Calculated properties

amorphous InGaO_x (In/Ga = 2/1), 11 non-hydroxyl O atoms (those within 4 Å of the defect) at interstitial H (charge -1; as a hydroxyl; nearest metals In at 2.5 Å, In at 2.6 Å, In at 2.7 Å, Ga at 2.8 Å and Ga at 3.1 Å)
functional: r²SCAN
remark: not checked against measurements; a learned potential made the glass; metals trap two of the electrons, and in HSE06 such forms are almost never as stable as charge +1; includes a lasting rearrangement of the glass; without the cell's charged background, about 0.2 eV higher per unit of positive charge
mean initial-state O 1s binding-energy shift (relative to the same atoms without the defect): 0.15 eV

amorphous In-Zn oxide (In:Zn = 1:3), 16 O atoms (those within 4 Å of the defect) at an O vacancy holding one H (charge -1; as H on metal; the missing O was bonded to 1 In and 3 Zn; nearest metals Zn at 1.3 Å, In at 2.0 Å, Zn at 2.1 Å, Zn at 2.3 Å and Zn at 3.1 Å)
functional: r²SCAN
remark: not checked against measurements; a learned potential made the glass; it may ionize in a larger cell; metals trap two of the electrons, and in HSE06 such forms are almost never as stable as charge +1; without the cell's charged background, about 0.2 eV higher per unit of positive charge
mean initial-state O 1s binding-energy shift (relative to the same atoms without the defect): -0.05 eV

amorphous In-Ga-Zn oxide (In:Ga:Zn = 1:4:1), 14 non-hydroxyl O atoms (those within 4 Å of the defect) at interstitial H (charge +1; as a hydroxyl; nearest metals Ga at 2.4 Å, Ga at 2.4 Å, Ga at 2.8 Å, Zn at 3.0 Å and Ga at 3.1 Å)
functional: r²SCAN
remark: not checked against measurements; a learned potential made the glass; without the cell's charged background, about 0.2 eV higher per unit of positive charge
mean initial-state O 1s binding-energy shift (relative to the same atoms without the defect): 0.11 eV

amorphous GaZnO_x (Ga/Zn = 5/1), 12 O atoms (those within 4 Å of the defect) at an O vacancy (charge 0; the missing O was bonded to 2 Ga and 1 Zn; nearest metals Ga at 1.3 Å, Zn at 1.8 Å, Ga at 2.4 Å, Ga at 2.9 Å and Zn at 3.5 Å)
functional: r²SCAN
remark: not checked against measurements; a learned potential made the glass
mean initial-state O 1s binding-energy shift (relative to the same atoms without the defect): 0.06 eV